Simulation summary

Formula & Space group & Functional & g(E$_F$) [per eV per atom] \\
\hline
MnPd$_6$Ag & P4/mmm & r²SCAN & 0.91 \\
Sc$_2$Ni$_3$PtSi$_4$ & P$\bar{4}$m2 & r²SCAN & 0.37 \\
Ti$_2$SbTe$_2$ & R$\bar{3}$m & r2SCAN+rVV10 & 0.61 \\
ScIrPtAl & F-43m & r²SCAN & 0.54 \\
TiCoPt & Cmcm & r²SCAN & 0.54 \\
ScZrGa & I4mm & r²SCAN & 0.64 \\
MnPd$_6$Zn & P4/mmm & r²SCAN & 0.88 \\
Sc4CoPt2 & R-3m & r²SCAN & 0.43 \\
InZrTe & P4/nmm & r²SCAN & 0.50 \\
LaCuGa$_3$ & I4mm & r²SCAN & 0.31 \\
CaPb & P4/mmm & r²SCAN & 0.33 \\
La$_2$Mg$_6$Ag$_3$ & P$\bar{6}$2m & r²SCAN & 0.84 \\